Computed values

Task: estimate the DFT-r2SCAN result for ordered CoGa0.2Al0.8 (space group P4/mmm, No. 123).
Answer: lattice constant a 2.828 Å, lattice parameter c 14.13 Å, density 6.940 g/cc, average distance from each atom to its closest neighbor 2.447 Å and shortest nearest-neighbor distance 2.445 Å

Q: What does DFT-PBEsol give for Cl incorporated on the S sublattice (Cl_S) (site 1 of 3) in ordered ZnS0.5Se0.5 (space group Pm, No. 6) (1 of 6 replaced)?
A: The energy of substitution is 1.55 eV.

Task: estimate the BEEF-vdW result for neutral interstitial Li (Li_i) in ordered PtS0.25Se1.75 (space group P3m1, No. 156) (pure-element reservoirs, 36-atom supercell) (remark: doubtful: it includes the strain energy of another functional's geometry).
Answer: defect formation energy -0.82 eV

Task: estimate the DFT-r2SCAN result for BaMg2AgSi (space group I4mm).
Answer: E_form -0.32 eV per atom

Task: estimate the HISS result for the Mg2Cu3P(10-10) surface (space group P6_3/mmc, No. 194) (8.6 Å slab).
Answer: calculated band gap 0.00 eV

Task: estimate the DFT-r2SCAN result for Ca5S4Se (space group C2/m).
Answer: hole effective mass mh* harmonically averaged over directions 0.563 mₑ

Task: estimate the vdW-DF3-opt1 result for AuCuSi (space group F-43m, No. 216).
Answer: electronic DOS in a window of about ±0.2 eV centered on the Fermi energy 0.361 states/eV per atom, Fermi-surface average of vF 11.21 10⁵ m/s, shear modulus (VRH average) 27.75 GPa, Hill Young's modulus EH 77.81 GPa, elastic stiffness c11 160.4 GPa and elastic stiffness c12 118.0 GPa

Task: estimate the HISS result for the SrAu2SiSe4(100) surface (space group I222, No. 23) (6.6 Å slab).
Answer: EA 3.00 eV

Q: What does rev-vdW-DF2 give for CoCrS2Br2 (space group P2_1/m, No. 11)?
A: The lowest zone-center optical phonon frequency (negative if imaginary) is 55.84 1/cm.

Task: estimate the DFT-PBEsol result for the MnCO3(001) surface (space group P2/c, No. 13) (11.6 Å slab) (remark: not the ground state).
Answer: γ_surf 0.42 J/m^2

Q: What does DFT-PBEsol give for Cd incorporated on the Au sublattice (Cd_Au) (site 2 of 3) in La2Au4CuGa3 (space group P-4m2, No. 115) (1 of 16 replaced)?
A: The energy of substitution is 0.57 eV.

Task: estimate the r2SCAN+D3(BJ) result for an ultrathin sheet of Be2H3BO5 (space group P1, No. 1) (2-layer-thick film).
Answer: cleaving energy 3.00 J/m^2

Task: estimate the DFT-PBEsol result for CoNi4 (space group C2/m, No. 12).
Answer: E_form 0.00 eV per atom

Task: estimate the MS-B86bl result for CaGe2P2 (space group R-3m, No. 166).
Answer: electronic DOS in a window of about ±0.4 eV centered on the Fermi energy 0.106 states/eV per atom

Q: What does DFT-r2SCAN give for Li substituting for Ag in AgZn7Ga4 (space group P-3m1) (1 in 4)?
A: The lattice constant a is 2.890 Å, the lattice parameter c is 25.80 Å, the mean dopant-site bond length (CN = 12) is 2.803 Å and the per-atom volume change ΔV/V0 is -0.478 %.

Q: What does DFT-PBEsol give for a neutral Cu vacancy (V_Cu) (next to 8 Cu and 2 Ni) in LaNiCu11 (space group P-1, No. 2) (pure-element reservoirs, 26-atom supercell)?
A: The defect formation energy is 1.30 eV.